DFT results

Q: What does SevenNet-l3i5 (machine-learned potential) give for monoclinic Sc$_{6}$N$_{3}$S$_{2}$O in C2/m?
A: The volume is 13.4 Å3/atom.

Task: estimate the rigid-ion Morse (force field) result for monoclinic BaZrSi$_{2}$O$_{7}$ in C2.
Answer: lowest optical-branch frequency at the BZ center (negative for an imaginary mode) 38.58 cm⁻¹

Q: What does LDA give for tetragonal Mn$_{2}$Pt$_{3}$Cu in P4/mmm?
A: The net magnetization is 0.00 μ_B/atom.

Q: What does HSE06 give for Ag2Pd3Zn in P4/mmm?
A: The volume is 15.6 Å3/atom.

Q: What does Stillinger-Weber (force field) give for trigonal Cd$_{3}$Hg$_{3}$Se$_{5}$Te in P3m1?
A: The polycrystalline shear modulus in the Voigt-Reuss-Hill approximation is 22.34 GPa, the E$_{Hill}$ is 58.29 GPa, the C$_{11}$ is 80.52 GPa, the C$_{12}$ is 33.97 GPa, the C$_{13}$ is 32.91 GPa and the C$_{33}$ is 87.40 GPa.

Q: What does r2SCAN-L give for trigonal CaMg$_{5}$As$_{4}$ in P-3m1 ((10-10) biaxial strain, ε = -1.5%)?
A: The energy difference ΔE with respect to the unstrained lattice is 2.679 meV atom⁻¹ and the ⟨σ$_{∥}$⟩ (tension positive) is -1.624 GPa.

Task: estimate the MACE-MPA-0 (machine-learned potential) result for Hf2TiPt9 in P-3m1.
Answer: volume 16.0 Å3/atom

Q: What does PBEsol give for Li2AgBiBr6 in R3?
A: The volume is 26.5 Å3/atom.

Q: What does mBEEF give for tetragonal MgCdZn$_{2}$S$_{4}$ in I-4?
A: The CBM effective mass is 0.23 m₀.

Task: estimate the SCAN result for Hf2NiAl3 in R-3m.
Answer: volume 15.8 Å3/atom

Q: What does MACE-MPA-0 (machine-learned potential) give for Mg3Cd3Se5Te in P3m1 (-0.8% uniaxial strain along [0001])?
A: The energy difference ΔE with respect to the unstrained lattice is 0.307 meV atom⁻¹ and the uniaxial tensile stress (negative in compression) is -0.412 GPa.

Task: estimate the HSE06 result for CdB2 in P6/mmm.
Answer: calculated electronic band gap 0.00 eV

Task: estimate the PBEsol result for rhombohedral BaZn$_{2}$Sn in R-3m.
Answer: lowest optical-branch frequency at the BZ center (negative for an imaginary mode) 42.58 cm⁻¹

Task: estimate the r2SCAN result for tetragonal CrRh$_{2}$Sn in I4/mmm ([110] axis strained uniaxially by -2%).
Answer: unit cell dimension a 4.063 Å, cell length c 7.264 Å, volumetric mass density 10.43 g/cm3, mean nearest-neighbor separation 2.725 Å, min. Rh–1NN distance 2.725 Å and distance from rhodium to the furthest atom in its first coordination sphere 2.900 Å
In the lab, unstrained CrRh2Sn (tetragonally distorted Heusler, I4/mmm) shows a = 4.093, c = 7.291 Å.

Q: What does PBEsol give for B3AlP3Sb in Cm?
A: The S-wave velocity of the polycrystalline material is 4.882 km/s and the Debye temperature from elastic constants is 649.6 K.

Task: estimate the SevenNet-l3i5 (machine-learned potential) result for triclinic In$_{3}$BiSb$_{4}$O$_{12}$ in P1.
Answer: polycrystalline shear modulus in the Voigt-Reuss-Hill approximation 15.65 GPa, E$_{Hill}$ 37.82 GPa, maximum zone-centre phonon frequency ω$_{max}$ of the modelled cell 665.5 cm⁻¹, ν$_{H}$ 0.208, polycrystalline P-wave velocity 2.820 km/s and S-wave velocity of the polycrystalline material 1.712 km/s

Q: What does r2SCAN give for Al6P3AsSb2 in P3m1 (+1% uniaxial strain along [0001])?
A: The energy difference ΔE with respect to the unstrained lattice is 1.072 meV atom⁻¹ and the uniaxial tensile stress (negative in compression) is 1.450 GPa.

Task: estimate the r2SCAN result for tetragonal MgGa$_{2}$SiN$_{4}$ in I-42m ((001) biaxial strain, ε = +1.5%).
Answer: energy difference ΔE with respect to the unstrained lattice 3.321 meV atom⁻¹ and ⟨σ$_{∥}$⟩ (tension positive) 3.280 GPa

Task: estimate the PBEsol result for AgF2 in P21/c (-0.5% biaxial strain in the (001) plane).
Answer: lowest optical-branch frequency at the BZ center (negative for an imaginary mode) 54.77 cm⁻¹

Q: What does PBEsol give for CaLaSi2 in Pmc21?
A: The Debye temperature from elastic constants is 373.3 K.

Task: estimate the MS1 result for V2PdSi2 in Immm (on the lattice of Ti2PdSi2).
Answer: DOS near E$_{F}$ (about ±0.2 eV) 0.491 states/eV per atom

Q: What does PBEsol give for monoclinic Ca$_{2}$ZnO$_{2}$I$_{2}$ in C2/m?
A: The directionally averaged hole effective mass (harmonic mean) is 0.648 m₀.

Task: estimate the LDA result for MgInBr2Cl in P4/mmm (+1% uniaxial strain along [110]).
Answer: volume 25.7 Å3/atom

Q: What does PBEsol give for tetragonal K$_{2}$CdGeSe$_{4}$ in I-42m?
A: The CBM effective mass is 0.44 m₀.